Computed values

formula  space group  functional  remark  result
YSc<sub>2</sub>Cu<sub>3</sub>O<sub>6</sub> (yttrium scandium copper oxide)  C2/m, #12  DD-r²SCANH  -  calculated band gap 4.12 eV
La<sub>3</sub>FeSb (lanthanum iron antimonide)  P4mm, #99  optB88-vdW  -  formation energy -0.54 eV/atom
ordered CdS<sub>0.5</sub>Se<sub>0.5</sub>  P-4m2, #115  PBEsol  -  volume 26.4 Å³/atom
CrTaF<sub>6</sub> (chromium tantalum fluoride)  Fm-3m, #225  PET-OMat-S (machine-learned potential)  doubtful: the cell is unstable against strain in DFT  elastic constant C11 -1102 GPa; elastic constant C12 652.0 GPa; elastic constant C44 6.07 GPa